Calculated properties

We ran PBEsol on HSE06 geometries on a Ca–Sn defect pair (CaGa–SnGa) in GaN (charge +1, spin 1/2, about C1 symmetry, nucleus: Ga with 4 N at 1.92 to 1.96 Å, 1.96 Å from the atom with the most spin) and found that its C_Q(⁶⁹Ga) is 14.3 MHz and its spin-up minus spin-down electron count in the atom's Voronoi cell is -0.002 electrons.